First-principles data

Compound; Symmetry; System; Method; E − E(P2/c) [meV per atom]
M'-YTaO4; P2/c, No. 13; started as Pc; DFT-r2SCAN; 0.00